Simulation summary

Compound & Case & Method & Remark & Surface energy per unit area [J/m^2] \\
\hline
orthorhombic molybdenum digermanide(100) surface & 12.6 Å slab & r2SCAN meta-GGA & doubtful: it includes the strain energy of another functional's geometry & 1.92 \\